Simulation summary

Ta4Nb2CN5 in Pm
functional: DFT-PBE
density of states within about 0.4 eV of the Fermi level: 0.138 states/eV per atom

Mn3SnN in R-3m, P-on-N substitution, 1-in-6 replacement
functional: PBE+rVV10L
density of states within about 0.4 eV of the Fermi level: 0.678 states/eV per atom
net spin moment of the cell: 0.003 μB
largest spin moment on one atom: 2.671 μB

K2ZrWO6 in P4/mmm, Ge-on-Zr substitution, 1-in-4 replacement
functional: DFT-PBE
remark: doubtful
density of states within about 0.4 eV of the Fermi level: 0.077 states/eV per atom

TaMoS2Se2 in P3m1, neutral Ta vacancy defect, 24 atoms per supercell
functional: DFT (r2SCAN)
remark: doubtful: the average over energy may be far from the value at the Fermi level itself, and can even change the other way
density of states within about 0.4 eV of the Fermi level: 0.240 states/eV per atom

ordered Hf0.5Zr0.5S1.5Te0.5 in P3m1, neutral Zr vacancy defect, 24 atoms per supercell
functional: PBE+D3(BJ)
density of states within about 0.4 eV of the Fermi level: 0.208 states/eV per atom

TlIn in R-3m, Cd-on-Tl substitution, with 25% cadmium
functional: DFT-PBE
density of states within about 0.4 eV of the Fermi level: 0.499 states/eV per atom

PdPt3Ge2Si2 in Cc
functional: DFT-PBE
density of states within about 0.4 eV of the Fermi level: 0.275 states/eV per atom
energy of mixing from Pd2GeSi and Pt2GeSi in the Pmn21 structure: -13.14 meV/atom

HfPtSi2 in Pmc2_1, Au-on-Pt substitution, doped with 12.5% gold, biaxially strained by -1.2% in the ordered crystal's own (010) plane
functional: DFT-PBE
remark: doubtful: the average over energy may be far from the value at the Fermi level itself, and can even change the other way
density of states within about 0.4 eV of the Fermi level: 0.464 states/eV per atom

Hf4Zr4C3N5 in P1
functional: DFT-PBEsol
density of states within about 0.4 eV of the Fermi level: 0.265 states/eV per atom

ScTaC2 in P63/mmc, neutral Sc-on-Ta antisite, 32-atom cell
functional: DFT-PBEsol
density of states within about 0.4 eV of the Fermi level: 0.218 states/eV per atom

InBNSb in R3m
functional: DFT (r2SCAN)
density of states within about 0.4 eV of the Fermi level: 0.098 states/eV per atom

Pd3Cu3In2 in Pmm2, Au-on-Cu substitution (site 3 of 3), with 8.33% gold
functional: DFT (r2SCAN)
density of states within about 0.4 eV of the Fermi level: 0.317 states/eV per atom

VMoN2 in P-3m1, W-on-Mo substitution (site 2 of 2), 1-in-8 replacement
functional: AM05
density of states within about 0.4 eV of the Fermi level: 0.470 states/eV per atom

GeSi7 in R3
functional: DFT (LDA)
density of states within about 0.4 eV of the Fermi level: 0.132 states/eV per atom

elemental silver (Ag) in Fm-3m
functional: r2SCAN+D3(BJ)-ATM
density of states within about 0.4 eV of the Fermi level: 0.281 states/eV per atom

orthorhombic osmium diboride in Pmmn, neutral H in an interstitial position, 24 atoms per supercell
functional: LAK
density of states within about 0.4 eV of the Fermi level: 0.203 states/eV per atom

platinum ditelluride (PtTe2) in C2/m
functional: r2SCAN+rVV10
density of states within about 0.4 eV of the Fermi level: 0.352 states/eV per atom

TaNbO3 in Cm
functional: DFT-PBEsol
remark: doubtful: the average over energy may be far from the value at the Fermi level itself, and can even change the other way
density of states within about 0.4 eV of the Fermi level: 0.232 states/eV per atom

Sr2Pt5Cd5 in Amm2
functional: DFT-PBEsol
density of states within about 0.4 eV of the Fermi level: 0.414 states/eV per atom

Hf2GaSb3 in P-4m2
functional: PBEsol+SOC
density of states within about 0.4 eV of the Fermi level: 0.387 states/eV per atom

CeMg2Si2-type BaPd2As2
functional: LAK
density of states within about 0.4 eV of the Fermi level: 0.342 states/eV per atom

TiMoCN in P3m1
functional: DFT (LDA)
density of states within about 0.4 eV of the Fermi level: 0.500 states/eV per atom

ordered FeSe0.125S0.125Te0.75 in Amm2
functional: DFT-PBE
density of states within about 0.4 eV of the Fermi level: 0.737 states/eV per atom
spin polarisation near the Fermi level: 6.38 %
largest spin moment on one atom: 1.933 μB
energy of mixing from Fe4STe3 and Fe4SeTe3 in the I4mm structure: -0.206 meV/atom

ordered Hf0.25Ti0.75N in C2/m
functional: DFT (r2SCAN)
density of states within about 0.4 eV of the Fermi level: 0.389 states/eV per atom

ordered TaW0.5Mo0.5S4 in Pmm2, neutral S vacancy defect (site 2 of 4), 24 atoms per supercell
functional: DFT-PBE
density of states within about 0.4 eV of the Fermi level: 0.245 states/eV per atom

Ba3C in P6_3/mcm, Zr-on-Ba substitution, with 16.7% zirconium
functional: rSCAN
density of states within about 0.4 eV of the Fermi level: 0.926 states/eV per atom

NbWS3Te in P3m1, Ga substituting for Nb, 1 in 4
functional: rev-vdW-DF2
density of states within about 0.4 eV of the Fermi level: 0.273 states/eV per atom

CoNi3Si8 in R-3m
functional: TPSS
density of states within about 0.4 eV of the Fermi level: 0.225 states/eV per atom

ordered Ta1.5Nb0.5VN3 in P321
functional: vdW-DF-cx
remark: doubtful
density of states within about 0.4 eV of the Fermi level: 0.208 states/eV per atom

Ta2NbGe6 in C222
functional: DFT (r2SCAN)
density of states within about 0.4 eV of the Fermi level: 0.314 states/eV per atom

Mo2ReS5Se, sheet
functional: WC
remark: doubtful
density of states within about 0.4 eV of the Fermi level: 0.369 states/eV per atom

GeSi2C2Sn in Cm, neutral Sn-on-Ge antisite, 36-atom cell
functional: DFT (r2SCAN)
density of states within about 0.4 eV of the Fermi level: 0.079 states/eV per atom